DFT results

At the r2SCAN level, orthorhombic Co5Cu2 (Immm) shows a N(E) within ~0.2 eV of EF of 0.733 states/eV per atom, a spin polarisation near the Fermi level of -62.53 % and a max. atomic spin moment ms of 1.947 μ_B.
At the SOGGA level, tetragonal Mn2FeCoC4 (I-4) shows a N(E) within ~0.2 eV of EF of 0.431 states/eV per atom, a spin polarisation near the Fermi level of -89.61 % and a max. atomic spin moment ms of 0.722 μ_B.